Simulation summary

r2SCAN+rVV10 with HSE06 band edges run on ZnTe, Pd substituting for Zn (remark: spin-orbit coupling matters here, and is left out; less sure for a partly filled d or f shell) finished: transition level above valence band (+1/0) = 0.24 eV, transition level below conduction band (+1/0) = 2.08 eV, transition level above valence band (0/-1) = 0.91 eV, transition level below conduction band (0/-1) = 1.42 eV, transition level above valence band (-1/-2) = 1.61 eV, transition level below conduction band (-1/-2) = 0.71 eV
r2SCAN + T-matrix run on diamond (C), substitutional W dopant, -1 charge state with 1 unpaired e⁻ (remark: not checked against measurements; leaves out scattering by the defect's spin or reorientation; rough, as its electronic state depends on the k-points; the force constants are rough) finished: lowest resonant phonon-scattering frequency (sharp or broad, from the scattering phase shifts) = 4.0 THz
r2SCAN meta-GGA run on Cu-site Pd in amorphous Cu50Zr50, averaged over sites (remark: not checked against measurements; a learned potential made the glass; sites were chosen for an easy hop of the host's atom) finished: binding energy to a neighbouring Cu vacancy (positive if they attract) = 0.14 eV
r2SCAN meta-GGA run on amorphous multicomponent oxide with In, Ga and Zn cations in a mole ratio of 1:4:1, O atom (bonded to 2 Ga and 1 Zn; 3.22 Å from the defect) at interstitial H (charge +1; as a hydroxyl; nearest metals Zn at 2.4 Å, Ga at 2.5 Å, Ga at 2.5 Å, In at 2.7 Å and In at 2.8 Å) (remark: such values missed their lab check; a learned potential made the glass) finished: quadrupole coupling C_Q of ¹⁷O = 5.55 MHz, field-gradient asymmetry η = 0.24
r2SCAN meta-GGA run on cubic BAs (space group F-43m), Cr on B's site, in its lowest form at each charge (remark: not checked against measurements) finished: transition level above valence band (+1/0) = 0.29 eV, pressure coefficient of the transition level's height above the valence band (+1/0) = 1 meV/GPa, pressure coefficient of the transition level's depth below the conduction band (+1/0) = -8 meV/GPa
PBEsol on HSE06 geometries run on AlN, complex formed by Hf substituting for Al and Y substituting for Al, charge -1, spin 1, about Cs symmetry, nucleus: Hf with 5 N at 2.08 to 2.85 Å, part of the defect and with the most spin finished: net spin on the atom (in its Voronoi cell) = 0.584 electrons
r2SCAN on HSE06 geometries run on alpha-quartz SiO2 (space group P3221), complex formed by N substituting for O and Li at an interstitial site, charge -1, spin 1/2, about C1 symmetry, nucleus: O with 2 Si at 1.62 to 1.71 Å, 1.71 Å from the atom with the most spin (remark: this charge is never the stable one) finished: quadrupole coupling eQVzz/h of ¹⁷O = -3.57 MHz, net spin on the atom (in its Voronoi cell) = 0.149 electrons
r2SCAN ΔSCF on HSE06 geometries run on bilayer of a-Al2O3 on top of a-InGaZn4O7, Ga atom (bonded to 4 O at 1.83 to 1.90 Å; 3.0 Å from the defect's centre; 3.5 Å into the amorphous InGaZn4O7 from the interface) at an O vacancy (charge +2; 1.0 Å into the amorphous InGaZn4O7 from the interface) in a stack (remark: atoms' shifts narrowly missed their lab check; one small model of the interface; includes a wider rearrangement of the stack) finished: core-level Ga 2p binding-energy shift (relative to the mean line inside the amorphous InGaZn4O7 without the defect) = 0.29 eV
rev-vdW-DF2 run on Zn(C2H5)2_ads + WOF4_ads → Zn(C2H5)2F_ads + WOF3_ads over W(110) (remark: this method missed its lab check; only an estimate, as no saddle converged; further bonds break past the saddle) finished: activation barrier from the separately adsorbed reactants = 2.24 eV
r2SCAN on r2SCAN+rVV10 geometries run on (100) slab in vacuum with 6 cation layers cleaved from bulk α-PbO2-type TiO2 (space group Pbcn), indexing cell 4.5 Å × 5.5 Å × 4.9 Å, H2O uptake of 1 per 27 Å² per side (remark: the same calculation in r2SCAN+rVV10 missed its lab check) finished: surface energy (mean of both faces, relative to the crystal and free H2O at 0 K) = 0.59 J/m2, energy change from the bare film (per H2O taken up, negative if favorable) = -1.490 eV
HSE06-D3(BJ)//r2SCAN+rVV10 run on otherwise H-terminated Ge(001)-(2×1), reaction SiH2CH3* + H* → SiH2* + CH4(g) (elimination from an adsorbed fragment; the group's CH3 leaves with the other site's H) at the two atoms of one dimer (Ge-SiH2CH3 and Ge-H), surface cell area 2.56 nm² (remark: not checked against measurements) finished: reaction energy (to the separated products, at the best site found) = 1.02 eV
B3LYP-D4/C-PCM run on the aqueous cleavage of the Si-Si bond of SiH2(OH)-SiH3 (a cluster model of silicon) by HF with H3O⁺, 3 further explicit waters, etchant at 1 mol/L, its parts already together, associative path (remark: this method missed its lab check) finished: Gibbs energy rise at 25 °C (between the two points that set ωB97M-V's barrier) = 123.6 kJ/mol
r2SCAN on r2SCAN+rVV10 geometries run on (2×2) adatom and rest-atom reconstruction of bare Si(111), surface Si atom (bonded to 3 Si, and to Al of the adsorbate; 1.1 Å below the adsorbate-free surface's top heavy atom; one of 2 alike) beside reacted AlMe2Cl (split into CH3AlCl (on Si) and CH3 (on Si)), at a coverage of 0.65/nm² (remark: the real surface's full reconstruction is left out; other products may be lower) finished: Bader charge of Si (ground state) = -0.38 e, Bader charge of Si (with the core hole, counting its charge) = -1.51 e
PBEsol on r2SCAN geometries run on ZrC (space group Fm-3m), Ni dissolved, rich limits from the elemental reference phases or the onset of spontaneous vacancy formation, neglecting secondary compound phases (remark: the same calculation in r2SCAN missed its lab check) finished: equilibrium activation energy of diffusion by C vacancies, from its most stable site (Zr-rich) = 2.42 eV, equilibrium activation energy of diffusion by C vacancies, from its most stable site (C-rich) = 3.39 eV
r2SCAN+rVV10 on r2SCAN geometries run on NiGe (space group Pnma), cleavage on the (001) plane, MnP-type structure, axes b < a < c, cut between atomic planes 1.00 Å apart, with Ge outermost on both sides, reconstructed in a cell of 5.31 × 6.91 Å (remark: not checked against measurements) finished: relaxed work of separation (both faces together, for the lowest structure found in r2SCAN) = 3.53 J/m²
r2SCAN+rVV10 run on a free-standing (111) film of 10 cation layers cut from polar orthorhombic (Pca21) HfO2, polar axis c, with 1 × (OH⁻ added on the positive face and H⁺ added on the negative face) per 45 Å² cell (remark: not checked against measurements) finished: effective coordination number in cation layer 1 (counted from the polarization's positive face) = 6.1, effective coordination number in cation layer 2 (counted from the polarization's positive face) = 6.8, effective coordination number in cation layer 3 (counted from the polarization's positive face) = 6.8, effective coordination number in cation layer 4 (counted from the polarization's positive face) = 6.8, effective coordination number in cation layer 5 (counted from the polarization's positive face) = 6.8, effective coordination number in cation layer 6 (counted from the polarization's positive face) = 6.8
r2SCAN ΔSCF on r2SCAN+rVV10 geometries run on Ru(0001), with a quarter layer of O in hcp hollows (2×2), O atom (in a molecule with no bond to the surface; bonded to C and Si) of intact adsorbed SiMe3(OMe), coverage 0.99 per nm² (remark: its lab check passed, but had no case like this) finished: core-level O 1s binding energy (from the Fermi level, calibrated to one measured line) = 531.96 eV
transition-state theory on RPBE//r2SCAN+rVV10 run on hydroxylated α-Al2O3(0001) with 15.3 bridging OH per nm², reaction O-H* + (O)2SiCl2* → (O)3SiCl* + HCl (later ligand exchange; following O-H* + SiCl4 → O-SiCl3* + HCl and then O-H* + O-SiCl3* → (O)2SiCl2* + HCl; the grafted Si is bonded to two O of the surface), 1.37 nm² surface cell (remark: r2SCAN+rVV10 missed its lab check on barriers) finished: log10 of the rate constant of crossing the barrier in s⁻¹ (100 °C) = 8.7, log10 of the rate constant of crossing the barrier in s⁻¹ (200 °C) = 9.6, log10 of the rate constant of crossing the barrier in s⁻¹ (300 °C) = 10.1, log10 of the rate constant of crossing the barrier in s⁻¹ (400 °C) = 10.5
r2SCAN meta-GGA run on cubic Y2O3 (space group Ia-3), complex formed by Zr substituting for Y and a native O interstitial, charge -1, C1 symmetry, local vibrational mode: the 2nd highest of 3 (remark: may lie within the host's longitudinal optical band) finished: share of the mode's kinetic energy (on an O 2.50 Å from the defect's O) = 0.28, share of the mode's kinetic energy (on the defect's O) = 0.16, share of the mode's kinetic energy (on an O 2.64 Å from the defect's O) = 0.11, share of the mode's kinetic energy (on an O 2.53 Å from the defect's O) = 0.04, share of the mode's kinetic energy (on an O 2.70 Å from the defect's O) = 0.04, share of the mode's kinetic energy (on an O 2.71 Å from the defect's O) = 0.04
DFT-LDA run on polar orthorhombic (Pca21) ZrO2 with La on 6.25% of the cation sites and compensating vacancies on 1.56% of the O sites, clamped to the polar phase's (001) plane at +3% biaxial strain, in its own lowest orientation, one quasi-random Zr30La2O63 cell (remark: not checked against measurements) finished: shortest edge of the pseudocubic cell = 4.941 Å, middle edge of the pseudocubic cell = 5.193 Å, longest edge of the pseudocubic cell = 5.396 Å
r2SCAN meta-GGA run on amorphous InGaZnO4 (cooled at 3 K/ps), O atom (bonded to 1 In, 1 Ga and 1 Zn; 2.91 Å from the defect) at an O vacancy holding one H (charge -1; as H on metal; the missing O was bonded to 1 In, 1 Ga and 1 Zn; nearest metals Zn at 1.7 Å, In at 2.0 Å, Ga at 2.6 Å, Ga at 3.4 Å and Ga at 3.6 Å) (remark: not checked against measurements; a learned potential made the glass; metals trap two of the electrons, and in HSE06 such forms are almost never as stable as charge +1; without the cell's charged background, about 0.2 eV higher per unit of positive charge; with the core hole its sign may differ) finished: initial-state O 1s binding-energy shift (relative to its element's mean in the defect-free film) = -0.02 eV, initial-state O 1s binding-energy shift (relative to the same atom without the defect) = 0.07 eV
r2SCAN ΔSCF on r2SCAN+rVV10 geometries run on bare Rh(111) surface, surface Rh atom (bonded to 9 Rh, and to W of the adsorbate; 0.1 Å below the adsorbate-free surface's top heavy atom) beside intact adsorbed WCl5, at a coverage of 1.01/nm² (remark: its lab check passed, but had no case like this; includes a rearrangement of the slab; may be in another magnetic state; at best metastable, as a reacted form is lower) finished: core-level Rh 3d5/2 binding energy (from the Fermi level, calibrated to one measured line) = 306.92 eV, core-level Rh 3d5/2 binding-energy shift (relative to the substrate's own line) = -0.30 eV, initial-state part of the Rh 3d5/2 shift (relative to the substrate's own line) = -0.29 eV, final-state (screening) part of the Rh 3d5/2 shift (relative to the substrate's own line) = -0.01 eV
RPBE on r2SCAN geometries run on Ta-site Be in amorphous Ta39Al14N47, averaged over sites (remark: not checked against measurements; a learned potential made the glass; only 2 sites gave a value; sites were chosen for an easy hop of the host's atom) finished: barrier to hop into a neighbouring Ta vacancy = 0.27 eV
r2SCAN with HSE06 band edges run on rhombohedral LaAlO3 (space group R-3c), Au at an interstitial site, best-case growth conditions for incorporation, μ_Au = 0 eV with the elemental standard state as zero (remark: a lower state may be missing; not checked against measurements) finished: formation energy with Fermi level at valence band top (charge +2) = 4.56 eV, formation energy with Fermi level at valence band top (charge +1) = 6.75 eV, formation energy with Fermi level at valence band top (charge 0) = 11.05 eV, formation energy with Fermi level in mid gap = 9.41 eV